When a substitutional mercury impurity at the zinc site in Pt₅PdZn₂ in Pbam, orthorhombic (1 in every 8 substituted) is calculated with DFT (r2SCAN), the density of states within about 0.4 eV of the Fermi level is 0.777 states/eV per atom.
We ran rMS-RPBEl on Mn₂Fe₄Pt₃Ni₃ in P4mm, tetragonal and found that its density of states within about 0.4 eV of the Fermi level is 0.680 states/eV per atom, its spin polarisation near the Fermi level is -40.43 % and its largest spin moment on one atom is 3.629 μB.
When a substitutional selenium impurity at the boron site (3-fold site) in UFe₂B₆ in Immm, orthorhombic (1 in every 18 substituted) is calculated with TM, the density of states within about 0.4 eV of the Fermi level is 0.676 states/eV per atom, the spin polarisation near the Fermi level is 22.93 %, the net spin moment of the cell is 6.722 μB and the largest spin moment on one atom is 1.609 μB.
We ran SG4 on a neutral Sr vacancy (next to 4 As, 2 P and 8 Pd) in Sr2Pd3AsP2 in Immm (32-atom cell) and found that its density of states within about 0.4 eV of the Fermi level is 0.443 states/eV per atom.
We ran DFT (r2SCAN) on a substitutional cobalt impurity at the titanium site in L12 TiPd₃ in Pm3̄m, cubic (1 in every 8 substituted) and found that its density of states within about 0.4 eV of the Fermi level is 0.432 states/eV per atom, its spin polarisation near the Fermi level is -37.48 %, its net spin moment of the cell is 3.029 μB and its largest spin moment on one atom is 2.334 μB.
We ran DFT (r2SCAN) on In substituting for Au in BaAuSn3 in I4mm (1 in 5) and found that its density of states within about 0.4 eV of the Fermi level is 0.320 states/eV per atom.
We ran DFT (PBEsol) on La3IrIn3Sn2 in P31m and found that its density of states within about 0.4 eV of the Fermi level is 0.411 states/eV per atom.
When a substitutional platinum impurity at the iridium site (site 1 of 2) in W₂Ir₃Co₃ in Amm2, orthorhombic (1 in every 12 substituted) is calculated with DFT (PBEsol), the density of states within about 0.4 eV of the Fermi level is 0.733 states/eV per atom, the spin polarisation near the Fermi level is -0.73 %, the net spin moment of the cell is 5.168 μB and the largest spin moment on one atom is 0.693 μB.
When Au2Ag3In2 in C2/m is calculated with DFT (PBEsol), the density of states within about 0.4 eV of the Fermi level is 0.264 states/eV per atom.
When PtAgF₄ in Fmmm, orthorhombic is calculated with DFT (r2SCAN), the density of states within about 0.4 eV of the Fermi level is 1.025 states/eV per atom.
We ran vdW-DF-cx on Na substituting for Ca in Ca2PtAu in Fm-3m (1 in 16) and found that its density of states within about 0.4 eV of the Fermi level is 0.420 states/eV per atom.
When a neutral vacant molybdenum site (site 2 of 4) in TiMo₇ in P2/m, monoclinic (32-atom supercell) is calculated with hybrid DFT (HSE06), the density of states within about 0.4 eV of the Fermi level is 0.563 states/eV per atom.
We ran DFT (r2SCAN) on Hf5TaC6 in C2/m and found that its density of states within about 0.4 eV of the Fermi level is 0.153 states/eV per atom.
When a substitutional antimony impurity at the silicon site in HfFeNiSi₂ in I4̄m2, tetragonal (1 in every 10 substituted) is calculated with SCAN, the density of states within about 0.4 eV of the Fermi level is 0.538 states/eV per atom.
We ran hybrid DFT (HSE06) on a neutral vacant scandium site (14-fold site) in Sc₄Zn₃Al in R3̄m, rhombohedral (32-atom supercell) and found that its density of states within about 0.4 eV of the Fermi level is 0.545 states/eV per atom.
We ran r²SCAN+rVV10 on Ta substituting for Mo (15-fold site) in Mo3NiB3 in Cmcm (1 in 18) and found that its density of states within about 0.4 eV of the Fermi level is 0.353 states/eV per atom.